compound & symmetry & method & result & experiment \\
\hline
barium molybdenum oxide BaMoO4 & I41/amd, no. 141 & DFT (r2SCAN) & ρ 4.304 g/cc; average nearest-neighbor distance 1.927 Å; lattice parameter a 8.012 Å; unit cell dimension c 7.146 Å; d_min(Mo–any atom) 1.773 Å & BaMoO4 (I41/a): density = 4.975 g/cm³ (298 K) \\
BeAl2Te3Se & P1, no. 1 & DFT (r2SCAN) & ρ 4.527 g/cc; average nearest-neighbor distance 2.411 Å; lattice parameter a 5.763 Å; b lattice parameter 5.777 Å; unit cell dimension c 7.041 Å; avg. distance from Te to its 3 NNs 2.580 Å & - \\
hafnium niobium tantalum carbide HfNbTa2C4 & P2/m, no. 10 & DFT (r2SCAN) & ρ 12.36 g/cc; average nearest-neighbor distance 2.239 Å; lattice parameter a 5.518 Å; b lattice parameter 3.186 Å; unit cell dimension c 5.519 Å; lattice angle β of the conventional cell 109.3 deg & - \\
GaAl3N3As & R3m, no. 160 & DFT (r2SCAN) & ρ 4.250 g/cc; average nearest-neighbor distance 1.969 Å; lattice parameter a 3.280 Å; unit cell dimension c 33.66 Å; mean distance between the nitrogen site and the 4 closest atoms 1.963 Å & - \\
intermetallic LaTiPd2Zn & I-4m2, no. 119 & DFT (r2SCAN) & ρ 7.796 g/cc; average nearest-neighbor distance 2.719 Å; lattice parameter a 4.063 Å; unit cell dimension c 12.00 Å; mean distance between the palladium site and the 5 closest atoms 2.631 Å & - \\
niobium zinc tin carbide Nb4ZnSnC2 & P-6m2, no. 187 & DFT (PBEsol) & ρ 8.091 g/cc; average nearest-neighbor distance 2.351 Å; lattice parameter a 3.169 Å; unit cell dimension c 13.68 Å; mean distance between the tin site and the 12 closest atoms 3.064 Å & - \\
intermetallic Be5Hf & P6/mmm, no. 191 & DFT (r2SCAN) & ρ 6.115 g/cc; average nearest-neighbor distance 2.232 Å; lattice parameter a 4.516 Å; unit cell dimension c 3.437 Å; mean distance between the hafnium site and the 18 closest atoms 2.761 Å & density = 6.006 g/cm³ (X-ray density), a = 4.519, c = 3.465 Å (D2d) \\
calcium magnesium selenide CaMgSe2 & P4/mmm, no. 123 & DFT (r2SCAN) & ρ 3.917 g/cc; average nearest-neighbor distance 2.866 Å; lattice parameter a 4.053 Å; unit cell dimension c 5.736 Å; d_min(Mg–any atom) 2.866 Å & - \\
MgCd5Te6 & R3 & DFT (r2SCAN) & ρ 5.341 g/cc; average nearest-neighbor distance 2.823 Å; lattice parameter a 8.004 Å; unit cell dimension c 22.73 Å; mean distance between the tellurium site and the 4 closest atoms 2.834 Å & - \\
Ag2HgSnS2Te2 & C2 & DFT (r2SCAN) & ρ 6.145 g/cc; average nearest-neighbor distance 2.575 Å; lattice parameter a 13.77 Å; b lattice parameter 6.082 Å; unit cell dimension c 6.088 Å; lattice angle β of the conventional cell 115.1 deg & - \\
rubidium magnesium iodide Rb2MgI4 & I4/mmm, no. 139 & DFT (r2SCAN) & ρ 3.784 g/cc; average nearest-neighbor distance 3.128 Å; lattice parameter a 5.817 Å; unit cell dimension c 18.23 Å; mean distance between the rubidium site and the 9 closest atoms 3.957 Å & - \\
Bi8Te9S3 & Pm, no. 6 & r²SCAN+D3(BJ) & ρ 7.244 g/cc; average nearest-neighbor distance 2.853 Å; lattice parameter a 11.93 Å; b lattice parameter 4.257 Å; unit cell dimension c 13.17 Å; lattice angle β of the conventional cell 90.56 deg & - \\
cadmium mercury zinc selenide CdHgZn2Se4 & P3m1, no. 156 & DFT (r2SCAN) & ρ 6.098 g/cc; average nearest-neighbor distance 2.527 Å; lattice parameter a 4.156 Å; unit cell dimension c 13.83 Å; mean distance between the selenium site and the 4 closest atoms 2.565 Å & - \\
ZnAsP & C2, no. 5 & hybrid DFT (HSE06) & ρ 4.705 g/cc; average nearest-neighbor distance 2.358 Å; avg. distance from Zn to its 4 NNs 2.514 Å & - \\
lithium sodium indium iodide Li2NaInI4 & P2/m, no. 10 & DFT (r2SCAN) & ρ 4.162 g/cc; average nearest-neighbor distance 3.117 Å; lattice parameter a 7.783 Å; b lattice parameter 4.456 Å; unit cell dimension c 8.010 Å; lattice angle β of the conventional cell 108.7 deg & - \\
scandium tin selenide Sc2SnSe & R-3m, no. 166 & DFT (PBEsol) & ρ 5.524 g/cc; average nearest-neighbor distance 2.736 Å; lattice parameter a 3.697 Å; unit cell dimension c 21.91 Å; mean distance between the scandium site and the 6 closest atoms 2.815 Å & - \\